First-principles data

When tetrakis(ethylmethylamido)hafnium adsorbed on a full inhibitor layer of (dimethylamino)trimethylsilane (bound by SiMe3(NMe2) + H* → SiC3H9* + C2H7N; 2.8 per nm²), less one molecule per cell, on amorphous SiO2 with 4.1 OH per nm² (1.45 nm² cell) is calculated with optB88-vdW//r²SCAN+rVV10 (remark: not checked against measurements; one patch of a glass that a learned potential made; the slab has a lower form), the molecular adsorption energy (negative if bound) is -1.19 eV.